Simulation summary

1. c-Si, Zn-vacancy complex (Zn_Si–V_Si), charge -2, spin 1, about C3v symmetry, nucleus: Si with 3 Si at 2.37 Å, with the most spin, mean of 3 alike: DD-PBE0 on HSE06 geometries integrated spin magnetization in the atom's Voronoi volume 0.329 electrons